Task: estimate the RPBE result for an isolated Re adatom on Rh(100) (remark: the same calculation in r2SCAN+rVV10 missed its lab check on metal adatoms; the adatom is metastable, as it's lower once it enters or rearranges the surface).
Answer: adatom adsorption energy, E_ads = E(slab+atom) − E(slab) − E(atom) -5.551 eV

Task: estimate the HISS result for a pair made of an arsenic dopant on a silicon site and a zirconium dopant on a silicon site in alpha-quartz silicon dioxide (net spin 0 μB at charge +1 and 1 μB at charge 0) (remark: one charge is never the lowest (negative U); such values missed their lab check).
Answer: Eem for electron capture at q = +1 (vertical, if radiative) 0.84 eV, vertical excitation energy from the defect level to the CBM, initial charge state 0 7.15 eV, vertical photoluminescence energy for hole capture at charge 0 1.82 eV and E_opt (vertical), hole photoionization to the valence band from charge +1 8.14 eV

Task: estimate the r2SCAN+rVV10 result for Rh_6 on Si(111) terminated with 1 ML CH₃, counted as one CH₃ per top Si atom (lowest form found, unreacted with the surface) (remark: this method missed its lab check; an atom lies within the surface; the lowest form lies wholly beneath the top layer; the flat form isn't level).
Answer: energy per atom relative to the bulk metal 0.15 eV, binding energy per atom relative to free atoms (positive = bound) 5.64 eV, fragmentation energy, N → 4 + 2 atoms, both fragments adsorbed 1.52 eV and fragmentation energy, N → 3 + 3 atoms, both fragments adsorbed 1.73 eV

Q: What does r2SCAN+rVV10 give for a shorted capacitor of polar (Pca21) HfO2 (001) between W(110) electrodes (10 cation planes thick, bcc W strained to fit the film, abrupt single-domain model, polarization counted from cubic fluorite) (remark: not checked against measurements)?
A: The minimum in-plane principal strain applied to the electrode to match the film (positive for tension) is -0.1 % and the algebraically larger principal strain of the electrode made commensurate with the film (compression negative) is 1.7 %.

Q: What does r2SCAN+rVV10 give for Ta(NMe2)5 adsorbed on a free monolayer of WS2 (coverage 0.72 per nm², intact)?
A: The Q_Bader(adsorbate), net is 0.02 e and the vacuum energy level shift on adsorption is -0.39 eV.

Q: What does DD-PBE0 on r2SCAN geometries give for one extra Ni atom in a BPSG network with three B and two P to every 14 Si (charge -1, Fermi level at mid-gap, mean over cells' lowest sites) (remark: not checked against measurements; the glass is a bond-switching model)?
A: The incorporation energy relative to an isolated Ni atom is 1.02 eV.

Q: What does HSE06 hybrid DFT give for Ga on Al's site next to interstitial H in α-Al2O3 (space group R-3c) (net spin 0 μB at charge +1 and 1 μB at charge 0, in a metastable form at charge +1) (remark: one charge is never the lowest (negative U); one vibration describes it poorly; such values missed their lab check)?
A: The Huang-Rhys parameter for charge state +1, from the relaxed geometry of charge state 0 is 28, the 1D effective phonon energy ħΩ, charge +1, +1/0 CCD is 161 meV and the 1D effective phonon energy ħΩ, charge 0, +1/0 CCD is 70 meV.

Task: estimate the RPBE//rev-vdW-DF2 result for the reaction TaH3Cp2* → TaH3(Cp)* + (Cp)* on N-terminated ε-TaN(10-11) (remark: it probably has a faster way to split).
Answer: ETS relative to the gas-phase reactant -0.91 eV

Q: What does r2SCAN on r2SCAN+rVV10 geometries give for a free-standing (010) film of 7 cation layers cut from polar orthorhombic (Pca21) Hf0.5Zr0.5O2 (polar axis c, Hf and Zr in alternate planes, bare) (remark: not checked against measurements)?
A: The γ_surf (mean of both faces) is 1.97 J/m2, the energy with respect to the bulk monoclinic (P21/c) phase is 522.0 meV per cation and the magnitude of the vacuum-level step across the film is 0.17 eV.

Task: estimate the r2SCAN+rVV10 result for (0001)-oriented wurtzite Zn₀.₆₇Mg₀.₃₃O between short-circuited titanium-terminated TiC(111) electrodes (8 cation planes thick, ordered alloy with zigzag chains of the rarer cation, rock-salt TiC strained to fit the film, single domain) (remark: not checked against measurements; the electrode is strained by up to 6.1%; an interface reacted).
Answer: out-of-plane strain εzz in the middle of the film (vs. bulk at the same in-plane lattice constants) 0.5 %

Task: estimate the r2SCAN with half a core hole result for the O atom (of those within 4 Å) whose 1s level changes most at an O vacancy (charge +2) in a-InGaZnO₄ model prepared by cooling at 270 K/ps (remark: such values missed their lab check; a learned potential made the glass; some sites aren't minima in HSE06; some sites include a lasting rearrangement of the glass).
Answer: shift of the O K-edge absorption threshold with respect to the same atom in the absence of the defect, maximum across 34 sites 0.71 eV, O K-edge NEXAFS onset shift scatter (1σ, N = 34 sites) 0.50 eV, E_onset(defect) − E_onset(defect-free) for the O K edge of the same atom, averaged over the 4 sites bound to 2 In and 1 Ga -0.62 eV, E_onset(defect) − E_onset(defect-free) for the O K edge of the same atom, averaged over the 3 sites bound to 2 In and 2 Zn 0.45 eV, E_onset(defect) − E_onset(defect-free) for the O K edge of the same atom, averaged over the 6 sites bound to 1 In and 2 Ga -0.13 eV and edge-onset shift of the O K-edge X-ray absorption, same atom with versus without the defect, mean over 5 sites bonded to 1 In, 1 Ga and 2 Zn -0.09 eV

Q: What does rev-vdW-DF2 give for HfCp(NH)Cl2 adsorbed on Hf/N-terminated HfN(100)?
A: The adsorbate net charge from Bader charge analysis is -1.17 e, the ΔΦ upon adsorption (1 adsorbate per 1.03 nm²) is 0.50 eV and the maximum harmonic vibrational wavenumber of the adsorbate is 3437 cm⁻¹.

Task: estimate the r2SCAN meta-GGA result for a Zn atom (bonded to 4 O; 3.43 Å from the defect) at an O vacancy holding one H (charge +1; as H on metal; the missing O was bonded to 2 Ga and 1 Zn; nearest metals Ga at 1.8 Å, Ga at 1.9 Å, Zn at 2.6 Å, Zn at 2.9 Å and Ga at 3.3 Å) in a-GaZnO (Ga:Zn = 1:1) (remark: such values missed their lab check; a learned potential made the glass).
Answer: ⁶⁷Zn NMR quadrupolar coupling parameter C_Q -29.4 MHz and asymmetry parameter η of the electric field gradient tensor 0.86

Q: What does harmonic transition-state theory on RPBE//rev-vdW-DF2 give for cyclo[CH₂CH₂CH₂CH₂CH]* → cyclo[CH₂CH₂CH₂CHCH]* + H* on Pt(111)?
A: The 200 °C forward rate constant, log10(k/s⁻¹) is 7.2, the 300 °C forward rate constant, log10(k/s⁻¹) is 8.2, the 400 °C forward rate constant, log10(k/s⁻¹) is 8.9 and the log10 of the reverse rate coefficient in s⁻¹ per surface site at 300 °C, for unit coverages of the reacting species is 5.5.

Task: estimate the HSE06 on r2SCAN geometries result for an O atom (bonded to 2 Ga and 1 Zn; 2.76 Å from the defect) at interstitial H (charge -1; as H on metal; nearest metals Zn at 1.6 Å, Ga at 1.8 Å, Ga at 2.7 Å, Ga at 2.8 Å and Ga at 2.8 Å) in amorphous Ga-Zn oxide (Ga:Zn = 5:1) (remark: such values missed their lab check; a learned potential made the glass; usually not the lowest form at this charge).
Answer: ¹⁷O NMR quadrupolar coupling parameter C_Q 4.34 MHz

Q: What does DFT (PBEsol) give for diffusion of the Sc self-interstitial along the Σ3 (112)[1-10] symmetric tilt grain boundary in L12 Al3Sc (remark: not checked against measurements; the defect's lowest form includes an antisite, and might come apart)?
A: The segregation energy referenced to the identical defect in bulk Al₃Sc (negative values favor segregation) is -3.35 eV.

Task: estimate the ωB97M-V//ωB97X-D3(BJ) result for the homogeneous gas-phase protolytic reaction between WOCl₄ and PH₃ producing WO(PH₂)Cl₃ and HCl.
Answer: Eckart tunneling correction factor for the highest transition state at 100 °C 1.7, Eckart tunneling correction factor for the highest transition state at 200 °C 1.4, Eckart tunneling correction factor for the highest transition state at 300 °C 1.3 and Eckart tunneling correction factor for the highest transition state at 400 °C 1.2

Task: estimate the r2SCAN+rVV10 with HSE06 band edges result for a fluorine dopant on an antimony site in ordered AlSb₀.₅As₀.₅ (space group P4̄m2, tetragonal) (an ordered alloy, in the growth that favours it most, with chemical potentials relative to the elements of -5.22 eV for F and -0.48 eV for Sb) (remark: not checked against measurements).
Answer: defect formation energy at the valence band maximum (q = +2) 1.70 eV, defect formation energy at the valence band maximum (q = +1) 2.02 eV, defect formation energy at the valence band maximum (q = 0) 2.08 eV, defect formation energy at the valence band maximum (q = -2) 5.42 eV and defect formation energy E^f for a mid-gap Fermi level 2.08 eV

Task: estimate the HSE06 hybrid DFT result for V_Ga near the HfO₂/GaN(0001) interface (6.1 Å into the GaN from interface 1, the Ga face, (0001), of GaN against HfO2, at a site bonded to 4 N, Fermi level at the VBM of GaN, against α-Ga) (remark: one site in one model; not converged with the cell's size; an unsure charge correction; a hybrid's energy for a metal is a doubtful reference; not checked against measurements).
Answer: defect formation energy E_f for q = -2 10.76 eV and defect formation energy E_f for q = -3 12.41 eV

Q: What does LAK on r2SCAN geometries give for an O atom (bonded to 3 In; 3.68 Å from the defect) at interstitial H (charge +1; as a hydroxyl; nearest metals Zn at 2.4 Å, Zn at 2.5 Å, In at 2.6 Å, Ga at 2.6 Å and Ga at 2.8 Å) in amorphous indium gallium zinc oxide with an atomic ratio of In:Ga:Zn = 4:1:1 (remark: such values missed their lab check; a learned potential made the glass)?
A: The ¹⁷O NMR quadrupolar coupling parameter C_Q is 5.47 MHz.

Q: What does r2SCAN meta-GGA give for an O vacancy near the Al₂O₃/4H-SiC(0001) interface (2.9 Å into the amorphous Al2O3 from interface 1, the Si face, (0001), of 4H-SiC against Al2O3, total charge +1, reaction: H in the O vacancy → the vacancy + H on a nearby anion) (remark: one path at one site in one model; not checked against measurements)?
A: The forward energy barrier is 2.26 eV, the backward barrier is 1.04 eV and the reaction energy is 1.22 eV.

Q: What does PBEsol on HSE06 geometries give for a pair made of an aluminum dopant on a zirconium site and a tantalum dopant on a zirconium site in m-zirconium oxide (charge -1, spin 1/2, about C1 symmetry, nucleus: Ta with 7 O at 2.02 to 2.23 Å, part of the defect and with the most spin)?
A: The site spin magnetisation (Voronoi-cell integration) is 0.443 electrons.

Q: What does r2SCAN+rVV10 give for an m-HfO₂ (1̄11) slab in vacuum (P21/c, 6 cation layers) (bare, doped with 2 La for Hf and 1 O vacancy per 44 Å² cell, dopants in the second cation layer) (remark: not checked against measurements; includes a move of the O vacancy to the surface)?
A: The dopant solution energy (source: hexagonal La₂O₃, sink: monoclinic HfO₂) is 0.756 eV per La and the E_vac offset change vs. undoped film (dopant-side face − far face) is 0.02 eV.

Q: What does DFT-LDA give for polar orthorhombic HfO₂ doped with 3.12% Mg (cation-site basis) with both compensating (1.56%) and uncompensated (1.56%) vacancies on the O sites (stress-free, one quasi-random Hf31MgO62 cell, single domain, axis 1 the long one and 3 along the polarization as counted from fluorite) (remark: not checked against measurements)?
A: The 33 component of the piezoelectric strain tensor d is -2.7 pm/V, the 31 component of the piezoelectric strain tensor d is -0.9 pm/V, the 32 component of the piezoelectric strain tensor d is -1.8 pm/V, the 15 component of the piezoelectric strain tensor d is -1.4 pm/V, the 24 component of the piezoelectric strain tensor d is 8.4 pm/V and the piezoelectric strain coefficient d33,f of a laterally clamped film, along c is -3.69 pm/V.